r2SCAN meta-GGA gives cesium on the barium site (site 1 of 3) in hexagonal perovskite Ba5Ta4O15 (site fraction 1/5) a net μ_spin per cell of 0.980 Bohr magnetons and a maximum spin magnetic moment on a single atom of 0.115 Bohr magnetons.
DFT-LDA predicts that FeCo4Ni4 (001) [I4/mmm] (thickness t = 3.5 Å) has a maximum spin magnetic moment on a single atom of 2.997 Bohr magnetons.
HSE06 hybrid DFT gives a neutral phosphorus vacancy (site 2 of 2) in In8N3P2As3 [Pm] (32-site supercell) a computed energy gap between occupied and unoccupied states of 0.000 eV.
DFT-LDA predicts that WMo2Se4Te2 [Cm] has a hole effective mass mh* harmonically averaged over directions of 1.028 m₀.
SOGGA predicts that TiNb6Ga [Amm2] has a N(E) within ~0.4 eV of EF of 1.053 states/eV per atom.
HSE06+D3 predicts that ordered HfSSe0.6Te0.4 [Cm] has an a of 23.04 Å, a unit-cell parameter b of 3.723 Å, a unit-cell edge length c of 9.043 Å, a theoretical density of 6.768 g cm⁻³, an average nearest-neighbor distance of 2.595 Å and a conventional-cell β of 102.2 degrees.
SOGGA gives Hf2CuIn (100) [I4/mmm] (thickness t = 11.0 Å) (remark: doubtful: it includes the strain energy of another functional's geometry) a specific surface energy of 1.93 J/m^2.
DFT (PBEsol) predicts that a neutral antimony vacancy in Na3Ba3AsSb2 [P-62m] (27-site supercell) has a computed maximum bandgap in the neighbourhood of the Fermi energy of 0.324 eV and a computed energy gap between occupied and unoccupied states of 0.000 eV.
EAM (force field) gives NiAu [P4/nmm] (remark: doubtful: it relaxed to a cell whose proportions differ from the given one's by over 8%) a V/N of 14.0 Å3/atom.
r2SCAN meta-GGA gives MoRu4Ni3 [Pmm2] an enthalpy of formation of 0.13 eV per atom.
DFT (PBEsol) predicts that CuAlSSe [Cc] has a me* of 0.16 m₀.
SCAN+rVV10 predicts that a neutral indium vacancy (site 3 of 3) in In5Al2Sb7 [P1] (42 atoms per supercell, pure elements as reference) (remark: doubtful: it includes the strain energy of another functional's geometry) has an energy of formation of 2.79 eV.
EV93 gives yttrium fluoroselenide (101) [P4/nmm] (thickness t = 10.1 Å) an electron affinity χ of 2.08 eV.
r2SCAN meta-GGA predicts that Pd3RhNi4As2P2 [I4mm] has a V/N of 13.2 Å3/atom.
DFT-LDA gives a thin film exposing the (11-20) face of titanium(III) oxide (around 8 angstroms thick, outermost oxygen swapped out for selenium) a workfunction of 4.82 eV.
HSE06 hybrid DFT predicts that a neutral aluminum antisite on the rhodium site (site 1 of 3) in ordered LaRh2Ga1.5Al0.5 [P-4m2] (30 atoms per supercell, pure elements as reference) (remark: doubtful: it includes the strain energy of another functional's geometry) has an energy of formation of 1.62 eV.
SevenNet-l3i5 (machine-learned potential) gives cadmium on the tantalum site in theta-tantalum nitride [P-6m2] (site fraction 1/18) a substitution energy of 3.83 eV.
OFR2 gives Ti5O [C2/c] a N(E) within ~0.4 eV of EF of 0.823 states/eV per atom.
SG4 predicts that a neutral tantalum vacancy (site 1 of 3) in Ta6MoC7 [C2/m] (42-site supercell) has a N(E) within ~0.4 eV of EF of 0.296 states/eV per atom.
AM05 predicts that Rh substituting for Cu in Pt2CuAl [P4/mmm] (1 in 8) has a N(E) within ~0.4 eV of EF of 0.357 states/eV per atom.
HSE06 hybrid DFT gives La substituting for Y (next to 2 Al, 10 Y and 1 Zn) in Y8ZnAl2 [P-1] (1 in 24) (remark: doubtful: it includes the strain energy of another functional's geometry) a substitution energy of 0.07 eV.
MS-PBEl gives Ti2Si [P-62m] a V/N of 15.8 Å3/atom.
r2SCAN meta-GGA predicts that the (001) surface of LaCoO3 [Pnma] (10.8 Å film) has a N(E) within ~0.2 eV of EF of 0.175 states/eV per atom, a spin polarization near the Fermi level of -54.35 % and a maximum spin magnetic moment on a single atom of 2.245 Bohr magnetons.
DFT (PBEsol) predicts that Ce2Mn3FeGe4 [C222] has a V/N of 16.4 Å3/atom.
HSE06 hybrid DFT gives H4CoO2Br2 [C2/m] a computed energy gap between occupied and unoccupied states of 4.017 eV and a maximum spin magnetic moment on a single atom of 2.619 Bohr magnetons.
DFT-LDA gives a neutral chlorine antisite on the sulfur site in a sheet of AlSCl (36-site supercell) a computed maximum bandgap in the neighbourhood of the Fermi energy of 2.991 eV and a computed energy gap between occupied and unoccupied states of 0.000 eV.
r2SCAN meta-GGA gives ScTiNi (001) [Pnma] (thickness t = 11.0 Å) a N(E) within ~0.2 eV of EF of 0.937 states/eV per atom.
HSE06 hybrid DFT predicts that ordered Si0.25Ge0.75C [Cm] has a theoretical density of 5.332 g cm⁻³, an average nearest-neighbor distance of 1.927 Å, an a of 21.59 Å, a unit-cell parameter b of 3.183 Å, a unit-cell edge length c of 5.512 Å and a conventional-cell β of 104.8 degrees.
HSE06 hybrid DFT predicts that a neutral P vacancy (site 4 of 5) in Ga3Al5P5As3 [Cm] (32-atom cell) has a computed energy gap between occupied and unoccupied states of 0.000 eV.
BEEF-vdW predicts that MgAu2Bi (110) [P4/mmm] (thickness t = 4.8 Å) has a computed bandgap of 0.00 eV.
HSE06 hybrid DFT gives tin on the gallium site (next to 6 Cr, 4 Ga and 4 Mn) in Cr3MnGa2 [P4mm] (site fraction 1/8) a N(E) within ~0.4 eV of EF of 0.490 states/eV per atom.
r2SCAN meta-GGA gives HfVSn2O8 [Immm] a V/N of 11.7 Å3/atom.